Calculated properties

MoWN4 [Pmm2, #25] by MS1 => MoN2–WN2 mixing energy (P-6m2 endmembers as reference) -2.295 meV per atom